## monoclinic SiAs [C2/m], at 3 GPa
rVV10 results
average volume per atom: 21.6 A^3/atom

## Al$_2$NiAgTi$_2$ [No. 187]
LAK results
remark: doubtful: it includes the strain energy of another functional's geometry
formation energy per atom: -0.20 eV per atom

## InAu$_2$Sr [No. 166]
PBEsol results
formation energy per atom: -0.55 eV per atom

## ZnMgFr$_2$I$_6$ [No. 164]
HSE06 results
calculated band gap E$_g$: 3.20 eV

## YScAl2N4 [P4mm]
TM results
remark: doubtful: the gap is so narrow that the bands may be inverted
conduction-band effective mass: 0.22 mₑ

## CuBa$_2$O$_2$F [No. 166], +2% isotropic strain within the (0001) plane
r2SCAN+D3(BJ)-ATM results
calculated band gap E$_g$: 2.41 eV

## Sn$_3$Cd$_3$S$_2$Se$_4$ [No. 164]
PBEsol results
lowest zone-center optical phonon frequency (negative if imaginary): 37.76 cm^-1

## SrCa2NSb [P4/mmm]
HSE06 results
formation energy per atom: -1.08 eV per atom